DFT results

GGA-PBEsol run on C10H8I2N2Pd (space group C2/c) (remark: doubtful: it includes the strain energy of another functional's geometry) finished: formation energy from the elements = -0.1 eV atom⁻¹
r2SCAN+D3(BJ) run on SO3 (space group #114), 3 GPa finished: change in cell volume = -10.24 %
HSE run on In3Al4P4As3 (space group #160), 3 GPa finished: calculated band gap = 1.3 eV
LDA run on Cu3AsSe4 (space group Pm) finished: average DOS within approximately ±0.2 eV of the Fermi level = 0.615 states/eV per atom
HSE run on Sc2AsTe (space group R-3m), +2% uniaxial strain along [11-20] finished: mean atomic volume = 23 Å³/atom
r²SCAN run on Rb3SF (space group #221) finished: lowest photon energy hν with α ≥ 10 μm⁻¹ = 3.835 eV, optical reflectance for 589 nm light = 9.765 %, n(589 nm) = 1.909, optical extinction coefficient at a wavelength of 589 nm = 0.000, n(193 nm) = 1.116, optical extinction coefficient at a wavelength of 193 nm = 0.699
HSE run on Sr2Bi2O7 (strontium bismuth oxide) (space group #12), with the lattice vectors of Sr2V2O7 finished: average nearest-neighbour interatomic distance = 2.016 Å, ⟨d⟩ from the Bi site to its 4 NNs = 1.964 Å
r²SCAN run on LaLuAsBi (space group R3m), +3% biaxial strain in the (0001) plane finished: lattice strain Δd/d_0 of the (0001) planes = -2.710 %
PET-OMat-S (machine-learned potential) run on Mn5Fe2Pt3 intermetallic (space group #123) (remark: doubtful: it relaxed to a cell whose proportions differ from the given one's by over 8%) finished: mean atomic volume = 14 Å³/atom
SOGGA run on PdSiS (space group #29) finished: Hill shear modulus = 68.87 GPa, aggregate Young's modulus Y (VRH) = 178.4 GPa, Poisson's ratio (Hill) = 0.295, isotropic aggregate V_P = 6.364 km/s, polycrystalline shear wave velocity = 3.429 km/s
r2SCAN+rVV10 run on FrAgSnCl2F4 (space group #5), biaxially strained by -0.8% in the (001) plane finished: strain energy per atom = 0.293 meV per atom, mean in-plane stress σ_∥ (positive = tensile) = -0.235 GPa
WC run on Nb7Ir intermetallic (space group #166) finished: calculated band gap = 0.0 eV
r²SCAN run on Ti2ZnN (titanium zinc nitride) (space group #166), uniaxial strain ε = +1.6% along [1-100] finished: cell length c = 19.88 Å, D_calc = 5.562 g/cm3, average nearest-neighbour interatomic distance = 2.250 Å, minimum first-shell coordination distance d_min of Ti = 2.073 Å, longest Ti–neighbour distance in the first coordination sphere = 2.093 Å, avg. transverse strain ε_T = -0.379 %
GGA-PBEsol run on HfMo2VO8 (space group C222) (remark: not the ground state; doubtful: the cell isn't fully relaxed) finished: magnetization M = 0.2 μB/atom
GGA-PBEsol run on Zn3CuSe4 (space group P-43m) (remark: without LO-TO splitting) finished: highest phonon wavenumber at q = 0 (without LO–TO splitting) = 219 1/cm
PET-OMAD-S (machine-learned potential) run on Sr2Mg2SiGe (space group #11) finished: mean atomic volume = 25 Å³/atom